Simulation summary

formula	space group	method	theoretical smallest direct gap [eV]
InGaAl2Sb4	Amm2	HSE06@PBE	0.784